Computed values

AlN(10-10) with NH2 and H coadsorbed one per site on all first-layer Al and N atoms respectively, band of the Al-N stretch of NH2 bonded to Al (one mode per cell) at the reacting site after the step N-H* + SiMe3(NMe2) → N-SiMe3* + HNMe2, cell covering 0.9 square nanometres / r2SCAN+rVV10 (remark: the product may have lower forms) / mean length of the stretching bonds 1.827 Å / Cartesian force constant between the bond's two atoms (along the bond) 15.5 eV/Å²
Q³ α-cristobalite SiO2(101) surface (4.9 SiOH nm⁻²), band of the O-H stretch of OH bonded to Hf (one mode per cell) at the reacting site after the step Hf-O-H* + TiCl4 → Hf-O-TiCl3* + HCl (earlier: HfCl4 binds at O-H and loses Cl as HCl, then H2O replaces the grafted group's Cl with OH, releasing HCl (three times)), cell covering 1.6 square nanometres / r2SCAN+rVV10 (remark: the product may have lower forms) / mean length of the stretching bonds 0.958 Å / Cartesian force constant between the bond's two atoms (along the bond) 51.3 eV/Å²
β-Si3N4(0001) functionalized with NH2 at 6.0/nm² and NH at 6.0/nm², band of the antisymmetric N-H stretch of weakly hydrogen-bonded NH2 bonded to Si (2 modes per cell) at the reacting site after the step N-H* + SiPh(OMe)3 → N-SiPh(OMe)2* + MeOH, cell covering 1.5 square nanometres / DFT (PBEsol) (remark: the product may have lower forms) / mean length of the stretching bonds 1.024 Å
clean Si(111)(2×2) with adatoms, band of the Si-Si stretch of SiH2 bonded to two Si (mixed with the Si-Si stretch of SiH3 bonded to Si; one mode per cell) at the reacting site after the step Si2H6(g) → Si2H5* + H* (at an adatom and the nearest rest atom (bare Si and bare Si)), cell covering 1.5 square nanometres / DFT (PBEsol) (remark: the product may have lower forms) / mean length of the stretching bonds 2.346 Å
p(2×2)-O on Ir(111) at a quarter monolayer in fcc hollows, band of the symmetric Ir-O stretch of OH bonded to two Ir (one mode per cell) at the reacting site after the step Ru(EtCp)2 → C14H17Ru* + H* (Ru(EtCp)2 dissociates at a C-H bond of an ethyl's CH3), cell covering 1.0 square nanometres / DFT (PBEsol) (remark: the product may have lower forms) / mean length of the stretching bonds 2.147 Å
bare bixbyite In2O3(111), band of the antisymmetric Mo-O stretch of O bonded to In and Mo (2 modes per cell) at the reacting site after the step MoO2Cl2 → MoO2Cl* + Cl*, 1.8 nm² cell / DFT (PBEsol) (remark: other bonds also changed, which the equation doesn't show; the product may have lower forms) / mean length of the stretching bonds 1.740 Å
hydroxylated monoclinic ZrO2(-111) slab carrying 4.5 bridging OH groups per square nanometer, band of the O-H stretch of OH bonded to Hf and two Zr (one mode per cell) at the reacting site after the step O-HfCl3* + H2O → O-HfCl2(OH)* + HCl (earlier: HfCl4 binds at O-H and loses Cl as HCl), cell covering 1.3 square nanometres / rev-vdW-DF2 (remark: the product may have lower forms) / mean length of the stretching bonds 0.978 Å
Ru(0001) (clean), band of the Ru-F stretch of F bonded to Ru and W (2 modes per cell) at the reacting site after the step WF4* → WF3* + F* (earlier: WF6 dissociates at its bond to F, then the fragment gives F to the face), cell covering 1.0 square nanometres / rev-vdW-DF2 (remark: the product may have lower forms) / mean length of the stretching bonds 2.234 Å
hydroxylated α-Al2O3(0001), with 15.3 bridging OH per nm², band of the Al-O stretch of OH bonded to two Al (mixed with the bend of OH bonded to two Al; one mode per cell) at the reacting site after the step O-H* + SiPh(OMe)3 → O-SiPh(OMe)2* + MeOH, 1.4 nm² cell / DFT (PBEsol) (remark: the product may have lower forms) / mean length of the stretching bonds 1.815 Å
Al(111) (clean), band of the symmetric Ru-Al stretch of Al bonded to eight Al and Ru (mixed with the motion of the slab's own bonds; one mode per cell) at the reacting site after the step RuCp2 → Ru(C5H5)* + C5H5*, cell covering 1.1 square nanometres / rev-vdW-DF2 (remark: the product may have lower forms) / mean length of the stretching bonds 2.385 Å
bare Rh(111), band of the Si-H stretch of SiH bonded to three Rh (one mode per cell) at the reacting site before the step SiH3* → SiH2* + H* (earlier: SiH4 dissociates at its bond to H), 1.0 nm² cell / r2SCAN+rVV10 (remark: two H had left the Si atom beforehand, which the equation doesn't show) / mean length of the stretching bonds 1.490 Å / Cartesian force constant between the bond's two atoms (along the bond) 16.5 eV/Å²
zinc-blende ZnS(110), with one H2S for each top Zn, a third of them split into SH and H, band of the S-H stretch of weakly hydrogen-bonded SH2 bonded to Zn (the highest in wavenumber of 3 such; one mode per cell) at the reacting site before the step S-H* + SiMe3(NMe2) → S-SiMe3* + HNMe2, 1.2 nm² cell / rev-vdW-DF2 / mean length of the stretching bonds 1.377 Å
hydroxylated (-111) surface of monoclinic HfO2 with 2.3 terminal OH/nm² and 2.3 bridging OH/nm², band of the Hf-O stretch of OH bonded to Hf (mixed with the motion of the slab's own bonds; one mode per cell) at the reacting site before the step O-H* + Ru(EtCp)(dmpd) → O-Ru(EtCp)* + Hdmpd (dmpd = 2,4-dimethylpentadienyl), cell covering 1.3 square nanometres / rev-vdW-DF2 / mean length of the stretching bonds 2.050 Å
bare W(110), band of the symmetric W-O stretch of O bonded to three W (one mode per cell) at the reacting site after the step MoO2Cl2 → MoOCl2* + O*, 1.1 nm² cell / rev-vdW-DF2 (remark: the product may have lower forms) / mean length of the stretching bonds 2.043 Å
Cu(111) (clean), band of the C-C stretch of CH bonded to two C and Cu (mixed with the C-C stretch of CH bonded to two C; the lower in wavenumber of 2 such; one mode per cell) at the reacting site after the step RuCp2 → Ru(C5H5)* + C5H5*, cell covering 0.9 square nanometres / r2SCAN+rVV10 (remark: the product may have lower forms) / mean length of the stretching bonds 1.428 Å / Cartesian force constant between the bond's two atoms (along the bond) 26.1 eV/Å² / share of the named motion in the band 37 %
bare amorphous InGaZnO4, band of the Al-C stretch of CH3 bonded to Al (one mode per cell) at the reacting site before the step AlMe2* → AlMe* + Me* (earlier: AlMe3 monomer dissociates at its bond to Me), 1.2 nm² cell / DFT (PBEsol) (remark: one small patch, and a learned potential made the glass) / mean length of the stretching bonds 2.001 Å
Mo(110) (clean), band of the symmetric Ru-C stretch of CH2 bonded to C and Ru (one mode per cell) at the reacting site after the step Ru(dmbd)(CO)3 → Ru(dmbd)(CO)2* + CO* (dmbd = 2,3-dimethylbutadiene), cell covering 1.1 square nanometres / r2SCAN+rVV10 (remark: the product may have lower forms) / mean length of the stretching bonds 2.182 Å / Cartesian force constant between the bond's two atoms (along the bond) 5.0 eV/Å² / share of the named motion in the band 26 %
hydroxylated hexagonal La2O3(0001), with 10.0 OH per nm², band of the O-H stretch of OH bonded to three La (the higher in wavenumber of 2 such; one mode per cell) at the reacting site before the step O-H* + O-HfCl3* → (O)2HfCl2* + HCl (earlier: HfCl4 binds at O-H and loses Cl as HCl), 1.2 nm² cell / r2SCAN+rVV10 (remark: one of several forms of this termination) / mean length of the stretching bonds 0.962 Å / Cartesian force constant between the bond's two atoms (along the bond) 50.2 eV/Å²
GaN(10-10) with NH2 and H coadsorbed one per site on all first-layer Ga and N atoms respectively, band of the Ga-N stretch of NH2 bonded to Ga and Hf (mixed with the Ga-N stretch of NH bonded to Ga and Hf; Hf-N stretch of NH bonded to Ga and Hf; one mode per cell) at the reacting site after the step N-H* + HfCl4 → N-HfCl3* + HCl, cell covering 1.0 square nanometres / rev-vdW-DF2 (remark: the product may have lower forms) / mean length of the stretching bonds 1.985 Å
otherwise H-covered Ge(001)-2×1, band of the antisymmetric B-H stretch of BH2 bonded to two Ge (one mode per cell) at the reacting site after the step B2H6(g) → BH3* + BH3(g) (at the two atoms of one dimer (bare Ge and bare Ge)), 2.6 nm² cell / r2SCAN+rVV10 (remark: the product may have lower forms) / mean length of the stretching bonds 1.196 Å / Cartesian force constant between the bond's two atoms (along the bond) 21.5 eV/Å²